Formula & Space group & Case & Method & Remark & Result \\
\hline
C & No. 227 & C_i center, charge -1, spin 1/2, about C2v symmetry, nucleus: C with 3 C at 1.30 to 1.40 Å, part of the defect, 1.3 Å from the atom with the most spin & HSE06 & - & A_iso(¹³C) -30.7 MHz; axial component b of the carbon-13 hyperfine tensor (A∥ = a + 2b) -2.46 MHz; integrated spin magnetization in the atom's Voronoi volume 0.005 electrons; PAW-sphere s spin population of the atom -0.004 electrons; local p-channel spin population (PAW-sphere projection) -0.009 electrons \\
4H-SiC & - & N_i–N_i complex, 4H polytype, charge +1, spin 1/2, about C1 symmetry, nucleus: C with 2 N at 1.39 to 1.43 Å and 3 Si at 1.90 to 2.24 Å, 1.43 Å from the atom with the most spin & HSE06 & this charge is never the stable one & A_iso(¹³C) -11.0 MHz; axial component b of the carbon-13 hyperfine tensor (A∥ = a + 2b) 20.9 MHz; integrated spin magnetization in the atom's Voronoi volume 0.160 electrons; PAW-sphere s spin population of the atom 0.002 electrons; local p-channel spin population (PAW-sphere projection) 0.091 electrons \\
beta-Si3N4 & - & C_Si–O_i complex, charge -1, spin 1/2, about C1 symmetry, nucleus: C with 1 O at 1.22 Å and 2 N at 1.42 to 1.43 Å, part of the defect, 3.2 Å from the atom with the most spin & PBEsol on HSE06 geometries & this charge is never the stable one & A_iso(¹³C) -0.22 MHz; axial component b of the carbon-13 hyperfine tensor (A∥ = a + 2b) 0.35 MHz; integrated spin magnetization in the atom's Voronoi volume 0.000 electrons \\